Computed values

RPBE//rev-vdW-DF2 predicts that CH3CNCH2 on the Al/Ir-terminated (110) surface of IrAl (remark: the same calculation in rev-vdW-DF2 missed its lab check) has a formation energy referenced to gas-phase CH4, NH3 and H2 of 4.55 eV.
PBEsol + transition-state theory with r2SCAN vibrations predicts that Pd2Al3 (#164) (0.2 at% Al above stoichiometry) (remark: the same calculation in r2SCAN missed its lab check on diffusion in compounds; a lower path may exist) has an Ea(Al, ⊥ c, 300 °C) for net transport, non-tracer of 1.09 eV, a common logarithm of the basal-plane net-transport diffusivity (not the tracer value) of aluminum in cm²/s at 100 °C of -17.1, a common logarithm of the basal-plane net-transport diffusivity (not the tracer value) of aluminum in cm²/s at 300 °C of -11.8 and a common logarithm of the basal-plane net-transport diffusivity (not the tracer value) of aluminum in cm²/s at 400 °C of -10.4.
LAK on r2SCAN geometries predicts that an In atom (bonded to 5 O at 2.08 to 2.21 Å) in amorphous 1:1:2 indium-gallium-zinc oxide (pristine structure from quench run 2) (remark: such values missed their lab check, which had only other elements; a learned potential made the glass) has a ¹¹⁵In C_Q of -106 MHz.
rev-vdW-DF2 predicts that CH3C(CH2)(CH3)N adsorbate on Mo5Si3(110), Si-terminated has a q_Bader(ads) of -1.72 e, a ΔΦ upon adsorption (1 adsorbate per 1.01 nm²) of -0.57 eV and a highest unscaled harmonic adsorbate frequency ω_max of 3009 cm^-1.
B2GP-PLYP-D3(BJ)//ωB97X-D3(BJ) gives gas-phase dissociative attachment (e + BH(PH3) → PH3 + BH⁻) (remark: not checked against measurements) a 0 K thermochemical limit for the reaction of 0.77 eV.
LDA predicts that zinc- and tin-codoped wurtzite GaN, with 12.5% and 12.5% of cation sites occupied, respectively (zero stress, single Ga36Zn6Sn6N48 SQS, monodomain state) (remark: not checked against measurements) has an e33 of 0.96 C m⁻², an e31 of -0.52 C m⁻², an e15 of -0.35 C m⁻² and an e31,eff of a substrate-clamped thin film of -0.79 C m⁻².
r2SCAN+rVV10 gives the ligand transfer F* + BBr3 → Br* + BFBr2, which hands Br to a top Al atom (originally bonded to 5 F) on α-AlF3(01-12) at its fivefold-coordinated site (1.92 nm² surface cell) (remark: this method missed its lab check on barriers; a lower path may exist) an Ea from the adsorbed state of 0.58 eV, an energy of the TS referenced to the separated reactants of -0.56 eV and a reverse activation energy from the adsorbed products of 0.79 eV.
rev-vdW-DF2 gives CH2C(C)O/Rh(211) (remark: this method missed its lab check) a formation energy referenced to gas-phase CH4, H2O and H2 of 2.79 eV.
RPBE ΔSCF on r2SCAN+rVV10 geometries gives a Cl atom (in BCl2; bonded to B, and to Ir of the surface) of the adsorbed product of the step BCl3 → BCl2* + Cl* on clean (111) surface of iridium (adsorbed at an areal density of 0.98/nm²) (remark: not checked against measurements; the product may have lower forms) a Cl 2p3/2 binding energy plus the adsorbate-free surface's work function minus the 2p3/2 binding energy of Cl bonded to B in gaseous BCl3 of -2.76 eV.
r2SCAN + T-matrix and Boltzmann transport gives substitutional zirconium on the zinc site (Zr_Zn) in zinc oxide (ZnO) (charge state +2, free-carrier scattering neglected, defect concentration 1 × 10²⁰ cm⁻³, directionally averaged) (remark: this method missed its lab check on dopants that give free carriers; the change in the bonds probably reaches beyond the atoms calculated) a κ_lat at 300 K with the defects modeled as pure mass disorder of 45.7 W m⁻¹ K⁻¹.
transition-state theory on optB88-vdW//r2SCAN+rVV10 predicts that the reaction Hf(MeCp)2Me(OMe) → Hf(MeCp)2(OMe)* + Me* (Hf(MeCp)2Me(OMe) = methoxo(methyl)bis(methylcyclopentadienyl)hafnium) at a full inhibitor layer of (dimethylamino)trimethylsilane (bound by SiMe3(NMe2) → SiC5H14N* + ½ H2; 2.0 per nm²), less one molecule per cell, on bare tungsten(110) (1.48 nm² periodic slab, gas held at 10 Pa) (remark: not checked against measurements; from a constrained structure, not a true saddle; with estimated vibrations) has an Ea(from adsorbed state, 250 °C) in the Arrhenius rate law of 0.38 eV, a log k (base 10, k in s⁻¹) for the surface reaction from the adsorbed state at 250 °C of 9.4, a lg(k_rev/s⁻¹), T = 250 °C of 9.3 and a log10 of the forward turnover frequency in s⁻¹ at 250 °C, neglecting the reverse reaction of 4.1.
scalar-relativistic r2SCAN gives an isolated pair of neutral Ba and Tl atoms (lowest electronic state found, spin-unrestricted) an expectation value of S² at a separation of 0.9 Å of 3.77, an expectation value of S² at a separation of 1 Å of 1.76, an expectation value of S² at a separation of 1.1 Å of 0.76, an expectation value of S² at a separation of 1.2 Å of 0.76, an expectation value of S² at a separation of 1.3 Å of 0.76 and an expectation value of S² at a separation of 1.4 Å of 0.76.
r2SCAN+rVV10//rev-vdW-DF2 gives CH3CH(CH3)NCCH2 adsorbate on CoSi2(111), Si-terminated (remark: the same calculation in rev-vdW-DF2 missed its lab check) an adsorption energy ΔE_ads (exothermic negative) of -2.84 eV and a formation energy referenced to gas-phase CH4, NH3 and H2 of 4.06 eV.
a collision-limit estimate on ωB97M(2)//PBE0-D3(BJ) gives the gas-phase reaction Ti(SiH3)(NMe2)3 → Ti(SiH3)(NMe2)2 + NMe2 (remark: not checked against measurements) a log10(k∞,max/s⁻¹) at 200 °C of -19.7, a log10(k∞,max/s⁻¹) at 300 °C of -12.6 and a log10(k∞,max/s⁻¹) at 400 °C of -7.6.
r2SCAN predicts that substitutional iridium on an ruthenium site in a-Ru50Ta50 (average over sites) (remark: a learned potential made the glass) has a q_Bader(Ir) of -1.37 e, a volume assigned to iridium by Bader partitioning of the charge density of 18.9 Å3, a magnetic moment of Ir of 0.0 μ_B and a NN distance around Ir of 2.57 Å.
ωB97M-V//ωB97X-D3(BJ) predicts that the gas-phase dissociative electron attachment e⁻ + In(NEtMe)3 → In(NEtMe)2⁻ + NEtMe (remark: not checked against measurements) has a 0 K thermochemical limit for the reaction of 0.38 eV.